infinite-layer SrFeO2 [P4/mmm] by r2SCAN+U → mean Sr Bader volume 15.7 Å^3, mean Fe Bader volume 12.7 Å^3, mean O Bader volume 13.5 Å^3
tetragonal Rh2Ga [I4/mmm] by r2SCAN → mean Rh Bader volume 15.4 Å^3, mean Ga Bader volume 10.3 Å^3
monoclinic KCuTiS3 [P2_1/m] by r2SCAN → mean K Bader volume 20.6 Å^3, mean Cu Bader volume 12.0 Å^3, mean Ti Bader volume 9.0 Å^3, mean S Bader volume 27.2 Å^3
trigonal Ca3P2S8 [P-3m1] by r2SCAN → mean Ca Bader volume 14.9 Å^3, mean P Bader volume 8.8 Å^3, mean S Bader volume 28.5 Å^3
orthorhombic Ce4O4Se3 [Amm2] by r2SCAN → mean Ce Bader volume 19.0 Å^3, mean O Bader volume 14.1 Å^3, mean Se Bader volume 30.5 Å^3
rhombohedral RbNa2Cu3As2 [R-3m] by r2SCAN → mean Rb Bader volume 26.7 Å^3, mean Na Bader volume 10.2 Å^3, mean Cu Bader volume 18.8 Å^3, mean As Bader volume 34.6 Å^3
CoRhIO6 [P-31c] by r2SCAN → mean Co Bader volume 9.4 Å^3, mean Rh Bader volume 11.5 Å^3, mean I Bader volume 9.1 Å^3, mean O Bader volume 11.5 Å^3
La8Co2Ni [Cm] by r2SCAN → mean La Bader volume 31.5 Å^3, mean Co Bader volume 25.9 Å^3, mean Ni Bader volume 25.5 Å^3
cubic HfRhIrZn [F-43m] by r2SCAN → mean Hf Bader volume 11.7 Å^3, mean Rh Bader volume 17.5 Å^3, mean Ir Bader volume 20.7 Å^3, mean Zn Bader volume 11.2 Å^3
orthorhombic Ba3Au4Al4 [Cmcm] by r2SCAN → mean Ba Bader volume 28.7 Å^3, mean Au Bader volume 38.2 Å^3, mean Al Bader volume 10.4 Å^3
orthorhombic BaLaCuS3 [Pnma] by r2SCAN+rVV10 → mean Ba Bader volume 26.1 Å^3, mean La Bader volume 20.8 Å^3, mean Cu Bader volume 14.0 Å^3, mean S Bader volume 29.0 Å^3
triclinic Fe3Rh2Ir6 [P-1] by r2SCAN → mean Fe Bader volume 9.6 Å^3, mean Rh Bader volume 13.8 Å^3, mean Ir Bader volume 15.6 Å^3